DFT results

Q: What does DFT (r2SCAN) give for In2Te [R-3m] (at 4 GPa)?
A: The density of states within about 0.2 eV of the Fermi level is 0.316 states/eV per atom.

Task: estimate the DFT-PBEsol result for trigonal BaSi<sub>2</sub> (at 2 GPa).
Answer: density of states within about 0.2 eV of the Fermi level 0.384 states/eV per atom, Drude plasma energy (mean over directions) 4.245 eV, Drude plasma energy (in the basal plane) 4.564 eV, Drude plasma energy (along c) 3.520 eV, resistivity times mean free path, ρλ (mean over directions) 19.07 10⁻¹⁶ Ω m² and resistivity times mean free path, ρλ (in the basal plane) 17.12 10⁻¹⁶ Ω m²

Task: estimate the DFT-PBEsol result for NiPtBi2 [P-3m1].
Answer: density of states within about 0.2 eV of the Fermi level 0.545 states/eV per atom, mean Fermi velocity 7.463 10⁵ m/s, shear modulus (Hill average) 37.29 GPa, Young's modulus (Hill average) 100.8 GPa, elastic constant C11 152.2 GPa and elastic constant C12 90.52 GPa

Q: What does DFT-PBEsol give for Sc<sub>2</sub>RuCo [P4/mmm, no. 123]?
A: The density of states within about 0.2 eV of the Fermi level is 0.622 states/eV per atom, the mean Fermi velocity is 4.009 10⁵ m/s, the shear modulus (Hill average) is 65.39 GPa, the Young's modulus (Hill average) is 170.2 GPa, the elastic constant C11 is 258.8 GPa and the elastic constant C12 is 86.29 GPa.

Task: estimate the rMS-RPBEl result for In<sub>2</sub>AlGaS<sub>4</sub> [I-42m, no. 121].
Answer: density of states within about 0.2 eV of the Fermi level 0.092 states/eV per atom

Task: estimate the DFT-PBEsol result for Zr<sub>2</sub>TaRh [P4/mmm, no. 123].
Answer: density of states within about 0.2 eV of the Fermi level 0.885 states/eV per atom, mean Fermi velocity 3.855 10⁵ m/s, Drude plasma energy (mean over directions) 4.939 eV, Drude plasma energy (in the basal plane) 5.387 eV, Drude plasma energy (along c) 3.890 eV and resistivity times mean free path, ρλ (mean over directions) 9.565 10⁻¹⁶ Ω m²

Q: What does LDA+U give for CdCo<sub>2</sub>O<sub>3</sub> [P3m1, no. 156] (remark: not the ground state)?
A: The density of states within about 0.2 eV of the Fermi level is 0.132 states/eV per atom, the spin polarisation near the Fermi level is -11.58 % and the largest spin moment on one atom is 2.569 μB.

Task: estimate the AM05 result for RhSn<sub>2</sub> [I4/mcm, no. 140] (+1% biaxial strain in the (001) plane).
Answer: density of states within about 0.2 eV of the Fermi level 0.394 states/eV per atom, energy relative to the unstrained cell 2.649 meV/atom and mean in-plane stress, positive in tension 2.410 GPa

Q: What does DFT (r2SCAN) give for Cu<sub>2</sub>GaAl [C2/m, no. 12]?
A: The density of states within about 0.2 eV of the Fermi level is 0.289 states/eV per atom and the mean Fermi velocity is 9.056 10⁵ m/s.

Task: estimate the SCAN+rVV10 result for MgYIr<sub>2</sub>Ga<sub>2</sub> [P-3m1, no. 164] (+1% biaxial strain in the (0001) plane).
Answer: density of states within about 0.2 eV of the Fermi level 0.323 states/eV per atom, energy relative to the unstrained cell 3.292 meV/atom and mean in-plane stress, positive in tension 2.944 GPa

Task: estimate the DFT-PBEsol result for TiCu<sub>2</sub>Ga [Fm-3m, no. 225].
Answer: density of states within about 0.2 eV of the Fermi level 0.415 states/eV per atom, mean Fermi velocity 5.004 10⁵ m/s, Drude plasma energy (mean over directions) 4.738 eV and resistivity times mean free path, ρλ (mean over directions) 11.43 10⁻¹⁶ Ω m²

Task: estimate the DFT (r2SCAN) result for Ti<sub>2</sub>Rh<sub>4</sub>SiGe [Cmmm, no. 65] (-0.75% biaxial strain in the (001) plane).
Answer: density of states within about 0.2 eV of the Fermi level 0.393 states/eV per atom, energy relative to the unstrained cell 2.437 meV/atom and mean in-plane stress, positive in tension -3.793 GPa